YCd2SrTe4 (Imma), Imma ordered phase, 46% dissimilar pairs by r2SCAN-L (remark: doubtful: it includes the strain energy of another functional's geometry) -> formation energy per atom -1.02 eV per atom
Sn2TiWS8 (C2/m) by r2SCAN-L (remark: doubtful: it includes the strain energy of another functional's geometry) -> formation energy per atom -0.72 eV per atom
LuCsO2 (R-3m) by r2SCAN meta-GGA (remark: doubtful: it includes the strain energy of another functional's geometry) -> formation energy per atom -2.88 eV per atom
AlW2Nb (I41/amd) by optB88-vdW (remark: doubtful: it includes the strain energy of another functional's geometry) -> formation energy per atom 0.11 eV per atom
AlPt2Y (P63/mmc) by r2SCAN meta-GGA -> formation energy per atom -1.27 eV per atom
Ba4AsTe2Br (I4/mmm) by HSE06 hybrid DFT -> formation energy per atom -1.92 eV per atom
CoNiGeSi (Pm) by r2SCAN meta-GGA -> formation energy per atom -0.33 eV per atom
Ni3Pt4Mn (I4/mmm) by DFT (PBEsol) -> formation energy per atom -0.18 eV per atom
ordered ZnSe0.75S0.25 (P-43m) by DFT (PBEsol) -> formation energy per atom -0.70 eV per atom
W3ZrSSe7 (Cm) by r2SCAN+rVV10 -> formation energy per atom -0.71 eV per atom
C8H7BrO2 (P-1) by r2SCAN+D3(BJ) -> formation energy per atom -0.29 eV per atom
Pt2HfP2 (P-3m1) by PET-OMat-S (machine-learned potential) -> formation energy per atom -0.74 eV per atom
ordered CdGeSb1.5P0.5 (C2) by DFT-LDA (remark: doubtful: it includes the strain energy of another functional's geometry) -> formation energy per atom 0.04 eV per atom
AgPd2Sr2 (P4/mbm) by DFT (PBEsol) -> formation energy per atom -0.42 eV per atom
ordered CuIn0.5Ga0.5SeTe (C2) by rVV10 (remark: doubtful: it includes the strain energy of another functional's geometry) -> formation energy per atom -0.29 eV per atom
CoIrNb (P63/mmc) by r2SCAN meta-GGA -> formation energy per atom -0.36 eV per atom
InFe2 (P-3m1) by DFT-LDA -> formation energy per atom 0.20 eV per atom
BiTi2Sb3 (Fmm2) by vdW-DF -> formation energy per atom -0.18 eV per atom
MnIrCoSn (F-43m) by MS0 -> formation energy per atom -0.38 eV per atom
Al4Cr (I4/m), FM by HSE06 hybrid DFT (remark: doubtful: it includes the strain energy of another functional's geometry) -> formation energy per atom 0.10 eV per atom; vs observed: Al4Cr (ε): formation enthalpy -85.9 kJ/mol
Cu4Ru2NiAl9 (P4mm) by DFT (PBEsol) -> formation energy per atom -0.35 eV per atom
ordered Ga0.5Al0.375In0.125As0.75Sb0.25 (Cm) by HSE06 hybrid DFT -> formation energy per atom -0.42 eV per atom
Ge5Se3Te2 (R-3m) by r2SCAN meta-GGA -> formation energy per atom -0.07 eV per atom
ScTiP2 (R-3m) by HSE06 hybrid DFT (remark: doubtful: it includes the strain energy of another functional's geometry) -> formation energy per atom -1.43 eV per atom
Pb2H6Zn (P21/c) by r2SCAN+rVV10 -> formation energy per atom 0.33 eV per atom
Hg2Zn3MgS6 (P1) by MACE-MPA-0 (machine-learned potential) -> formation energy per atom -0.68 eV per atom
Ga6RuBa (P4/mmm) by SevenNet-0 (machine-learned potential) -> formation energy per atom -0.37 eV per atom
Mg6S5Se (C2/m) by MACE-MPA-0 (machine-learned potential) -> formation energy per atom -1.39 eV per atom
ScPb2O3F (P4/nmm) by DFT-LDA (remark: doubtful: it includes the strain energy of another functional's geometry) -> formation energy per atom -2.41 eV per atom
NiAuIn (Imma) by DFT-LDA (remark: doubtful: it includes the strain energy of another functional's geometry) -> formation energy per atom -0.14 eV per atom
Sn2Hg3Rb2S8 (P-1) by PET-MAD-S 1.6 (machine-learned potential) -> formation energy per atom -0.66 eV per atom
GaAg7 (Fmmm) by DFT-LDA -> formation energy per atom -0.03 eV per atom